Calculated properties

* SmAg2Si2 (space group I4/mmm): DFT (r2SCAN) average QTAIM charge of Sm 1.59 e, average QTAIM charge of Ag -0.37 e, average QTAIM charge of Si -0.43 e